At the r2SCAN+rVV10 level, perovskite (SrTiO₃)_4 containing 1 substitutional Ba at Sr positions ((110) film clamped to the lattice of SrRuO3, space group Pm, pseudocubic axes a ≤ b) (remark: not checked against measurements; functionals give different space groups; for one orientation of the dopants; omits the quantum motion that keeps real SrTiO3 non-polar; includes local shifts around the defects) shows an average polar displacement of Ti along a of 0.063 angstrom, an avg. Ti polar shift ∥ b of 0.063 angstrom and a site-averaged Ti polar displacement δ_c of 0.026 angstrom. According to HSE06, P on the O site (P_{O}) in indium gallium zinc oxide (P2/m, #10) (cation-ordered structure, O site coordinated by 2 Ga + 2 Zn, average distance 2.03 Å, total magnetic moment 0 μB for q = +1 and 1 μB for q = 0, metastable configuration for q = +1) (remark: one charge is never the lowest (negative U); one vibration describes it poorly; from an extrapolated curve; such values missed their lab check) has a Huang–Rhys factor S for relaxation in charge state 0 from the geometry of charge state +1 of 120. According to scalar-relativistic LDA, an isolated pair of neutral Na and Pb atoms (lowest electronic state found, relative to the separate atoms) (remark: not checked against measurements; lacks spin-orbit coupling, which matters here) has a pair interaction energy at an interatomic distance of 1.5 Å of 14.53 eV, a pair interaction energy at an interatomic distance of 1.6 Å of 9.784 eV, a pair interaction energy at an interatomic distance of 1.8 Å of 4.225 eV, a pair interaction energy at an interatomic distance of 2 Å of 1.403 eV, a pair interaction energy at an interatomic distance of 2.2 Å of -0.070 eV and a pair interaction energy at an interatomic distance of 2.4 Å of -0.823 eV. At the transition-state theory with Eckart tunneling on r2SCAN-D4//ωB97X-D3(BJ) (ωB97X-V for some structures) level, the reaction of MoOCl₄ with SiH₂Cl₂ to form MoO(SiHCl₂)Cl₃ and HCl in the gas phase (remark: not checked against measurements) shows a log₁₀ of the second-order rate constant (cm³ molecule⁻¹ s⁻¹) in the infinite-pressure limit at 100 °C of -31.2, a log₁₀ of the second-order rate constant (cm³ molecule⁻¹ s⁻¹) in the infinite-pressure limit at 200 °C of -27.7, a log₁₀ of the second-order rate constant (cm³ molecule⁻¹ s⁻¹) in the infinite-pressure limit at 300 °C of -25.3 and a log₁₀ of the second-order rate constant (cm³ molecule⁻¹ s⁻¹) in the infinite-pressure limit at 400 °C of -23.6. At the BEEF-vdW on rev-vdW-DF2 geometries level, an ordered monolayer of the alkyne C14H26 (Si-H* + R-C≡CH → Si-CH=CHR*, R = dodecyl) on H-passivated Si(111) surface with one H per top-layer Si (areal density 3.13 nm⁻², 2-molecule supercell) (remark: not checked against measurements) shows a monolayer formation energy per molecule from the uncoated substrate and the vapor (negative values favorable) of -2.61 eV. According to PBEsol on r2SCAN+rVV10 geometries, a (111)-cut slab of cubic HfO₂ (P4̄3m) with 3 cationic layers and vacuum on both sides (uncovered surfaces, symmetry kept fixed) (remark: not checked against measurements; keeps its phase only while its symmetry is held) has an E_surf (mean of both faces) of 1.2 J/m², a total energy relative to the bulk m-phase (P21/c) of 698.2 meV per cation and an absolute vacuum-level difference between the two surfaces of 0.03 eV. According to r²SCAN, vacancy-mediated migration of Al in hafnium(III) nitride (Fm3̄m, #225) (on the Hf sublattice, in a pair with one Hf vacancy) has a QTAIM (Bader) net atomic charge of Al at the saddle point of 2.43 e, an Al magnetic moment at the saddle point of 0.0 Bohr magnetons, a transition-state relaxation volume of 1.1 Å³ and a nearest aluminum-nitrogen distance at the transition state of 1.89 angstrom. According to CCSD(T)//ωB97X-D3(BJ), the gas-phase dissociation HNiPr2 → CH3CHNHCH(CH3)2 + CH3 (parent molecule: diisopropylamine) (remark: not checked against measurements) has a bond dissociation energy D_0 of 3.44 eV. At the r²SCAN level, polar orthorhombic (Pca21) HfO2 with Gd on 6.25% of the cation sites and compensating vacancies on 1.56% of the O sites ((001) film at -3% biaxial strain, one quasi-random Hf30Gd2O63 cell, single domain, axis 1 the long one and 3 along the polarization as counted from fluorite) (remark: not checked against measurements) shows an elastic constant C44 of 95 GPa, an elastic constant C55 of 97 GPa and an elastic constant C66 of 144 GPa. According to ωB97M-V/SMD//B3LYP-D4, the first intermediate in the aqueous cleavage of the Si-N bond of Si(NH2)(OH)2-N(SiH3)2 (a cluster model of silicon nitride) by acid hydrolysis with H3O⁺ (3 further explicit waters, etchant at 1 mol/L, associative path; at this point: adduct) has a WBI of the Si–N bond to the leaving group of 0.69, a net atomic charge of the silicon centre from intrinsic atomic orbitals of 1.82 e and an IAO partial charge of the leaving nitrogen atom of -1.35 e. According to r²SCAN, vacancy-mediated migration of Ag in ruthenium monoaluminide (Pm3̄m, #221) (on the Al sublattice, in a pair with one Al vacancy) (remark: a structure wasn't relaxed in its final electronic state) has a Bader charge on Ag in the most stable configuration of -0.24 e, an Ag magnetic moment in the lowest-energy configuration of 0.01 Bohr magnetons, a relaxation volume Ω_rel of the lowest-energy state of 2.5 Å³, a shortest Ag-Ru distance in the lowest-energy state of 2.60 angstrom and a shortest Ag-Al distance in the lowest-energy state of 2.85 angstrom. According to rev-vdW-DF2, splitting of CH₃NH* into co-products CH₃* and NH* on the (0001) face of ruthenium (remark: this method missed its lab check) has an activation barrier relative to the adsorbed reactant of 1.28 eV.